## Cu2ZnSiSe4 [I-42m]
HSE06 results
theoretical smallest direct gap: 1.61 eV
lab value: Cu2ZnSiSe4 (wurtz-stannite, Pmn21): smallest direct gap 2.35 eV (300 K)

## Cu2TcBr6 [R-3]
HSE06 results
theoretical smallest direct gap: 1.74 eV

## CdGaSbTe [R3m, #160]
HSE06 results
theoretical smallest direct gap: 0.69 eV

## SrZnB2O5 [C2, #5]
HSE06 results
theoretical smallest direct gap: 6.05 eV